First-principles data

Formula; Symmetry; Case; Functional; Remark; Result
ordered Ti₀.₅Zr₀.₅O₂; C2/m; +3% [001] uniaxial strain; LDA; -; hole effective mass mh* harmonically averaged over directions 2.181 m_e
C₈H₈N₂O₂; C2/c; under an applied pressure of 4.5 GPa; HSE06+D3(BJ); doubtful; hole effective mass mh* harmonically averaged over directions 2.329 m_e
C16H15; P-1; -; r2SCAN+D3(BJ); doubtful; hole effective mass mh* harmonically averaged over directions 2.003 m_e
NaLiMgZrSe4; P2/m; -1% uniaxial strain along [100]; PBEsol; -; "hole effective mass mh* harmonically averaged over directions 0.402 m_e; total energy per atom referenced to zero strain 0.545 meV/atom; uniaxial stress (tension positive) -0.790 GPa"
face-centered cubic argon; -; biaxially strained by +1.6% in the (111) plane, cell otherwise fixed; LDA; doubtful; hole effective mass mh* harmonically averaged over directions 1.972 m_e
Cd₂BaK₂Se₄; C2/m; -; vdW-DF-cx; doubtful; hole effective mass mh* harmonically averaged over directions 0.850 m_e
ordered NaSe₀.₅S₀.₅; P6₃mc; under biaxial strain of -1.6% in the (10-10) plane; HSE06; doubtful; hole effective mass mh* harmonically averaged over directions 0.852 m_e
CBr₂Se₄; Pna2₁; -; r2SCAN+rVV10; -; hole effective mass mh* harmonically averaged over directions 3.014 m_e
MnCsFrF₅; Pmmm; keeping the FrRbMnF₅ lattice; r2SCAN+rVV10; doubtful; hole effective mass mh* harmonically averaged over directions 2.634 m_e
PbMg₂Cl₆; P-31m; under biaxial strain of -1.5% in the (0001) plane; r2SCAN; doubtful; hole effective mass mh* harmonically averaged over directions 1.253 m_e
Zr3TiSe8; P-43m; -; r2SCAN-L; doubtful; hole effective mass mh* harmonically averaged over directions 0.524 m_e
VS₂H; R3m; +3% [1-100] uniaxial strain; LDA; -; hole effective mass mh* harmonically averaged over directions 1.880 m_e
Ga7AlS8; P3m1; +2% biaxial strain in the (0001) plane; rVV10; -; "hole effective mass mh* harmonically averaged over directions 0.336 m_e; total energy per atom referenced to zero strain 6.848 meV/atom; average in-plane stress (tensile positive) 2.369 GPa"
Mg2CdZnS4; P3m1; -; LDA; -; hole effective mass mh* harmonically averaged over directions 0.597 m_e
InAuGeSe₂S₂; C2; +0.8% [100] uniaxial strain; LDA; doubtful; hole effective mass mh* harmonically averaged over directions 1.255 m_e
C₂₂H₈S₆; P-1; under an applied pressure of 0.5 GPa; r2SCAN+D3(BJ); -; hole effective mass mh* harmonically averaged over directions 4.013 m_e